Computed values

We ran rSCAN on BaAgPO4 (P-421m) (remark: doubtful: it includes the strain energy of another functional's geometry) and found that its energy relative to the I-4 order is 63.19 meV/atom. When BeAg2SiS4 (P1) is calculated with MS1 (remark: doubtful: it includes the strain energy of another functional's geometry), the energy relative to the I-4 order is 36.94 meV/atom.